Compound	Space group	Case	Method	Remark	Substitution energy E$_{sub}$ [eV]
Pt2Al3	P-3m1	W substituting for Al (11-fold site), 1 in 27	DFT-HSE06	-	3.7
Cd$_3$HgZn$_2$S$_6$	P3m1	tellurium on the sulfur site (site 5 of 6), 1 in 18	DFT (LDA)	doubtful: it includes the strain energy of another functional's geometry	0.6
1T-TiS2	P-3m1	La substituting for Ti, 1 in 9	r2SCAN+D3(BJ)	-	0.6
SrZn3Sb3	R-3	Ga substituting for Sb, 1 in 12	DFT-r2SCAN	-	0.7
LuIr$_3$B$_2$	P6/mmm	strontium on the lutetium site, 1 in 6	AM05	doubtful: it includes the strain energy of another functional's geometry	1.5
La$_2$Rh$_4$AgSn$_3$	C222	arsenic on the tin site (8-fold site), 1 in 9	DFT-HSE06	-	-0.3
SnGeTe$_2$	Pm	indium on the germanium site (site 2 of 2), 1 in 8	PET-OMat-S (machine-learned potential)	-	-0.4
ZnWN$_2$	P6$_3$mc	vanadium on the tungsten site, 1 in 8	DFT-PBEsol	doubtful: two programs disagree under PBEsol	-0.5
Rh$_2$CuGe	Fm$\bar{3}$m	iridium on the rhodium site, 1 in 16	DFT-PBEsol	-	0.6
La2Au3Zn4Ga	P-4m2	Al substituting for Zn (site 1 of 3), 1 in 16	PET-MAD-S 1.6 (machine-learned potential)	-	-0.5
Sc4STe5	P-1	As substituting for Te (site 1 of 3), 1 in 15	DFT-PBEsol	-	0.7
Cu$_2$ZnSnS$_4$	I$\bar{4}$	scandium on the copper site (site 1 of 2), 1 in 8	DFT-PBEsol	-	-1.5
CaMg$_2$MnSe$_4$	Fmmm	phosphorus on the selenium site (next to 1 Ca, 4 Mg and 1 Mn), 1 in 16	PET-OMat-S (machine-learned potential)	-	1.4
BaSe$_3$	Cmcm	phosphorus on the selenium site (5-fold site), 1 in 24	r2SCAN+D3(BJ)-ATM	doubtful: it includes the strain energy of another functional's geometry	1.7
La$_2$Pt$_4$PdGa$_3$	C222	zinc on the gallium site (8-fold site), 1 in 9	DFT-PBEsol	-	0.3
monoclinic Ga$_2$S$_3$	Cc	tantalum on the gallium site (site 2 of 2), 1 in 12	r2SCAN+D3(BJ)-ATM	doubtful: it includes the strain energy of another functional's geometry	1.5
LiCd$_2$GaSe$_4$	I$\bar{4}$	lead on the lithium site, 1 in 4	MACE-MPA-0 (machine-learned potential)	-	2.4
La$_5$Si$_3$O	Fmmm	gallium on the silicon site (9-fold site), 1 in 12	r2SCAN+SOC	doubtful: it includes the strain energy of another functional's geometry	0.4
Er$_2$Sn$_2$O$_7$	Fd$\bar{3}$m	nitrogen on the oxygen site (next to 4 Er), 1 in 28	DFT-r2SCAN	doubtful: it includes the strain energy of another functional's geometry	6.0
Cu$_2$GaAlO$_4$	Imm2	lead on the copper site (site 2 of 3), 1 in 8	vdW-DF3-opt1	doubtful: it includes the strain energy of another functional's geometry	1.2
Ga$_5$AlN$_6$	Pmm2	germanium on the gallium site (site 1 of 3), 1 in 20	DFT-r2SCAN	-	2.5
TiMoMn$_4$	F$\bar{4}$3m	cadmium on the manganese site, 1 in 16	DFT-PBEsol	-	2.4
TiNbCSn	P-6m2	Pb substituting for Sn (next to 6 Nb and 6 Sn), 1 in 8	TPSS	doubtful: it includes the strain energy of another functional's geometry	0.9
Nb$_6$FeSn	Pm$\bar{3}$	aluminum on the iron site, 1 in 4	DFT-PBEsol	-	-1.0